Crystal	Symmetry	Theory	Remark	Result
LiMnIrO6	P312	r2SCAN+rVV10	doubtful: it includes the strain energy of another functional's geometry	E_f -1.3 eV per atom
Fe2Co3PtNi2	Cmmm	vdW-DF-cx	-	net magnetic moment μ 1.5 Bohr magnetons per atom